DFT results

Sr₂Cs₂STe₂ (C2/m, No. 12) by HSE06 → calculated electronic band gap 3.20 eV
La3Si2N3O4 (I-4m2) by r2SCAN+SOC → calculated largest energy gap near the Fermi level 1.442 eV, calculated HOMO-LUMO gap 1.442 eV
LaSe2 (P21/c), (001) surface, 16.8 Å film by r2SCAN → surface energy per unit area 0.74 J m-2
CdMg₃S₃Se (Pmmm, No. 47) by r2SCAN → ΔE_f -1.36 eV/atom